Computed values

compound & case & theory & remark & result \\
\hline
amorphous indium gallium zinc oxide with an atomic ratio of In:Ga:Zn = 4:1:1 & O atom (bonded to 1 In, 1 Ga and 2 Zn; 3.69 Å from the defect) at interstitial H (charge -1; as H on metal; nearest metals Zn at 1.8 Å, In at 1.8 Å, Zn at 3.2 Å, Ga at 3.4 Å and Ga at 3.7 Å) & LAK on r²SCAN geometries & such values missed their lab check; a learned potential made the glass; usually not the lowest form at this charge; includes a lasting rearrangement of the glass; the sign means little, as η is near 1 & quadrupole coupling C_Q of ¹⁷O -2.76 MHz \\
amorphous indium gallium zinc oxide with an atomic ratio of In:Ga:Zn = 2:1:2 & O atom (bonded to 2 In, 1 Ga and 1 Zn; to 1 In, 1 Ga and 1 Zn without the defect; 3.74 Å from the defect) at an O vacancy (charge +2; the missing O was bonded to 2 In, 1 Ga and 1 Zn; nearest metals Ga at 1.6 Å, Zn at 2.1 Å, In at 2.6 Å, In at 2.8 Å and Zn at 3.4 Å) & LAK on r²SCAN geometries & such values missed their lab check; a learned potential made the glass & quadrupole coupling C_Q of ¹⁷O 2.79 MHz \\
amorphous indium gallium zinc oxide with an atomic ratio of In:Ga:Zn = 5:1:3 & O atom (bonded to 2 In and 1 Zn; to 3 In and 1 Zn without the defect; 3.34 Å from the defect) at interstitial H (charge +1; as a hydroxyl; nearest metals In at 2.5 Å, Ga at 2.5 Å, Zn at 2.9 Å, In at 2.9 Å and In at 3.1 Å) & HSE06 on r²SCAN geometries & such values missed their lab check; a learned potential made the glass; includes a lasting rearrangement of the glass & quadrupole coupling C_Q of ¹⁷O 5.20 MHz \\
amorphous In-Ga oxide (In:Ga = 1:2) & O atom (bonded to 3 Ga; 2.91 Å from the defect) at an O vacancy (charge +2; the missing O was bonded to 3 Ga; nearest metals Ga at 1.9 Å, Ga at 2.2 Å, Ga at 2.6 Å, In at 2.8 Å and Ga at 3.1 Å) & r2SCAN meta-GGA & such values missed their lab check; a learned potential made the glass; includes a lasting rearrangement of the glass & quadrupole coupling C_Q of ¹⁷O 5.02 MHz; field-gradient asymmetry η 0.30 \\
amorphous In-Zn oxide (In:Zn = 1:2) & O atom (bonded to 4 Zn; 3.26 Å from the defect) at an O vacancy (charge +2; the missing O was bonded to 1 In and 3 Zn; nearest metals Zn at 2.3 Å, In at 2.4 Å, Zn at 2.8 Å, Zn at 2.9 Å and Zn at 3.0 Å) & LAK on r²SCAN geometries & such values missed their lab check; a learned potential made the glass & quadrupole coupling C_Q of ¹⁷O 2.80 MHz \\
amorphous indium gallium zinc oxide with an atomic ratio of In:Ga:Zn = 2:3:1 & O atom (bonded to 2 Ga and 1 Zn; 3.00 Å from the defect) at interstitial H (charge -1; as H on metal; nearest metals Zn at 1.7 Å, Ga at 2.0 Å, In at 2.2 Å, In at 2.3 Å and Zn at 2.9 Å) & r2SCAN meta-GGA & such values missed their lab check; a learned potential made the glass; usually not the lowest form at this charge & quadrupole coupling C_Q of ¹⁷O 4.87 MHz; field-gradient asymmetry η 0.63 \\
amorphous indium gallium zinc oxide with an atomic ratio of In:Ga:Zn = 3:2:1 & O atom (bonded to 2 Ga and 1 Zn; to 1 In, 2 Ga and 1 Zn without the defect; 1.67 Å from the defect) at an O vacancy holding two H (charge +2; as one H on metal and a hydroxyl; the missing O was bonded to 2 In, 1 Ga and 1 Zn; nearest metals Zn at 1.8 Å, Ga at 1.9 Å, In at 2.8 Å, In at 2.8 Å and In at 3.2 Å) & HSE06 on r²SCAN geometries & such values missed their lab check; a learned potential made the glass & quadrupole coupling C_Q of ¹⁷O -4.29 MHz \\
amorphous indium-zinc oxide (1:3 In:Zn) & O atom (bonded to 1 In and 3 Zn; 3.46 Å from the defect) at an O vacancy (charge +2; the missing O was bonded to 4 Zn; nearest metals Zn at 1.5 Å, Zn at 1.9 Å, Zn at 2.8 Å, Zn at 2.9 Å and Zn at 3.0 Å) & LAK on r²SCAN geometries & such values missed their lab check; a learned potential made the glass; includes a lasting rearrangement of the glass & quadrupole coupling C_Q of ¹⁷O -3.51 MHz \\
amorphous indium gallium zinc oxide with an atomic ratio of In:Ga:Zn = 3:1:2 & O atom (bonded to 2 In and 1 Ga; 3.32 Å from the defect) at an O vacancy with one H 2.8 Å away (charge -1; as H on metal; the missing O was bonded to 1 In, 1 Ga and 2 Zn; the metals nearest to the vacant site are Ga at 1.5 Å, In at 1.8 Å, Zn at 2.7 Å, Zn at 2.9 Å and Zn at 3.0 Å) & HSE06 on r²SCAN geometries & such values missed their lab check; a learned potential made the glass; it may ionize in a larger cell; metals trap two of the electrons, and in HSE06 such forms are almost never as stable as charge +1 & quadrupole coupling C_Q of ¹⁷O 5.90 MHz \\
amorphous indium-zinc oxide (5:1 In:Zn) & O atom (bonded to 4 In; 3.67 Å from the defect) at interstitial H (charge -1; as H on metal; nearest metals In at 1.7 Å, In at 1.8 Å, In at 2.7 Å, Zn at 3.4 Å and Zn at 3.6 Å) & LAK on r²SCAN geometries & such values missed their lab check; a learned potential made the glass; usually not the lowest form at this charge & quadrupole coupling C_Q of ¹⁷O -2.01 MHz \\
amorphous indium gallium zinc oxide with an atomic ratio of In:Ga:Zn = 1:1:2 & O atom (bonded to 2 In and 1 Ga at 1.86 to 2.11 Å), defect-free, quenched sample 7 & HSE06 on r²SCAN geometries & such values missed their lab check; a learned potential made the glass & quadrupole coupling C_Q of ¹⁷O 4.77 MHz \\
amorphous indium-zinc oxide (2:1 In:Zn) & O atom (bonded to 3 In and 1 Zn; 3.46 Å from the defect) at interstitial H (charge -1; as H on metal; nearest metals Zn at 1.8 Å, In at 1.9 Å, Zn at 2.3 Å, Zn at 2.9 Å and In at 3.5 Å) & r2SCAN meta-GGA & such values missed their lab check; a learned potential made the glass; usually not the lowest form at this charge & quadrupole coupling C_Q of ¹⁷O 1.56 MHz; field-gradient asymmetry η 0.44 \\
amorphous indium-gallium oxide (2:1 In:Ga) & O atom (bonded to 1 In and 2 Ga; 3.85 Å from the defect) at an O vacancy holding two H (charge 0; as two H on metals; the missing O was bonded to 4 In; nearest metals In at 2.2 Å, In at 2.2 Å, In at 2.3 Å, In at 2.4 Å and Ga at 3.7 Å) & HSE06 on r²SCAN geometries & such values missed their lab check; a learned potential made the glass & quadrupole coupling C_Q of ¹⁷O 4.61 MHz \\
amorphous form of In$_2$O$_3$ & O atom (bonded to 3 In; 3.17 Å from the defect) at interstitial H (charge -1; as a hydroxyl; nearest metals In at 2.6 Å, In at 2.7 Å, In at 2.7 Å, In at 2.9 Å and In at 2.9 Å) & LAK on r²SCAN geometries & such values missed their lab check; a learned potential made the glass; metals trap two of the electrons, and in HSE06 such forms are almost never as stable as charge +1; includes a lasting rearrangement of the glass & quadrupole coupling C_Q of ¹⁷O 3.87 MHz \\
amorphous Ga-Zn oxide (Ga:Zn = 2:1) & O atom (bonded to 3 Ga; 2.43 Å from the defect) at an O vacancy holding two H (charge 0; as two H on metals; the missing O was bonded to 2 Ga and 1 Zn; nearest metals Ga at 1.7 Å, Zn at 1.8 Å, Ga at 2.1 Å, Ga at 3.0 Å and Ga at 3.3 Å) & r2SCAN meta-GGA & such values missed their lab check; a learned potential made the glass & quadrupole coupling C_Q of ¹⁷O -3.03 MHz; field-gradient asymmetry η 0.67 \\
amorphous indium gallium zinc oxide with an atomic ratio of In:Ga:Zn = 1:2:1 & O atom (bonded to 1 In and 2 Ga at 1.84 to 2.27 Å), defect-free, quenched sample 5 & r2SCAN meta-GGA & such values missed their lab check; a learned potential made the glass & quadrupole coupling C_Q of ¹⁷O -3.76 MHz; field-gradient asymmetry η 0.82 \\
amorphous indium gallium zinc oxide with an atomic ratio of In:Ga:Zn = 2:1:3 & O atom (bonded to 2 Ga and 1 Zn; 3.97 Å from the defect) at an O vacancy holding one H (charge +1; as H on metal; the missing O was bonded to 1 Ga and 3 Zn; nearest metals Zn at 1.8 Å, Zn at 2.0 Å, Zn at 2.3 Å, Ga at 2.9 Å and Zn at 3.4 Å) & r2SCAN meta-GGA & such values missed their lab check; a learned potential made the glass & quadrupole coupling C_Q of ¹⁷O 4.87 MHz; field-gradient asymmetry η 0.35 \\
amorphous gallium-zinc oxide (1:2 Ga:Zn) & O atom (of a hydroxyl; neighbours Zn at 2.08 Å (which has 4 O), Zn at 2.21 Å (3 O), Zn at 2.24 Å (5 O); H at 0.969 Å; 0.97 Å from the defect) at interstitial H (charge -1; as a hydroxyl; nearest metals Zn at 2.3 Å, Zn at 2.4 Å, Zn at 2.6 Å, Zn at 2.7 Å and Ga at 3.0 Å) & LAK on r²SCAN geometries & such values missed their lab check; a learned potential made the glass; metals trap two of the electrons, and in HSE06 such forms are almost never as stable as charge +1; includes a lasting rearrangement of the glass & quadrupole coupling C_Q of ¹⁷O -6.93 MHz; field-gradient asymmetry η 0.18 \\
amorphous In-Ga-Zn oxide (In:Ga:Zn = 3:1:1) & O atom (bonded to 1 In and 2 Ga at 1.85 to 2.04 Å), defect-free, quenched sample 6 & HSE06 on r²SCAN geometries & such values missed their lab check; a learned potential made the glass & quadrupole coupling C_Q of ¹⁷O 5.17 MHz \\
amorphous In-Ga oxide (In:Ga = 1:1) & O atom (bonded to 1 In and 2 Ga; 3.51 Å from the defect) at interstitial H (charge +1; as a hydroxyl; nearest metals In at 2.5 Å, Ga at 2.5 Å, Ga at 2.7 Å, Ga at 3.1 Å and Ga at 3.1 Å) & LAK on r²SCAN geometries & such values missed their lab check; a learned potential made the glass; includes a lasting rearrangement of the glass; the sign means little, as η is near 1 & quadrupole coupling C_Q of ¹⁷O 3.60 MHz \\
amorphous gallium-zinc oxide (1:1 Ga:Zn) & O atom (bonded to 1 Ga and 2 Zn at 1.80 to 1.94 Å), defect-free, quenched sample 8 & r2SCAN meta-GGA & such values missed their lab check; a learned potential made the glass & quadrupole coupling C_Q of ¹⁷O 4.08 MHz; field-gradient asymmetry η 0.46 \\
amorphous Ga-Zn oxide (Ga:Zn = 5:1) & O atom (bonded to 2 Ga and 1 Zn; 2.71 Å from the defect) at an O vacancy holding one H (charge -1; as H on metal; the missing O was bonded to 3 Ga; nearest metals Ga at 1.6 Å, Ga at 2.1 Å, Ga at 2.2 Å, Zn at 3.2 Å and Ga at 3.6 Å) & HSE06 on r²SCAN geometries & such values missed their lab check; a learned potential made the glass; metals trap two of the electrons & quadrupole coupling C_Q of ¹⁷O 5.93 MHz \\
amorphous InGaZnO4 of low density (5.53 g/cm³) & O atom (bonded to 1 In and 2 Ga; 3.85 Å from the defect) at two interstitial H from a split H2 (charge 0; as one H on metal and a hydroxyl; the metals nearest to either H are Zn at 1.7 Å, Zn at 1.7 Å, Zn at 2.3 Å, Ga at 2.4 Å and Ga at 2.6 Å) & r2SCAN meta-GGA & such values missed their lab check; a learned potential made the glass & quadrupole coupling C_Q of ¹⁷O 6.16 MHz; field-gradient asymmetry η 0.22 \\
amorphous indium-gallium oxide (3:1 In:Ga) & O atom (bonded to 3 In and 1 Ga; 3.70 Å from the defect) at interstitial H (charge +1; as a hydroxyl; nearest metals Ga at 2.5 Å, In at 2.5 Å, Ga at 2.7 Å, In at 2.7 Å and Ga at 3.0 Å) & r2SCAN meta-GGA & such values missed their lab check; a learned potential made the glass; includes a lasting rearrangement of the glass & quadrupole coupling C_Q of ¹⁷O 2.92 MHz; field-gradient asymmetry η 0.66 \\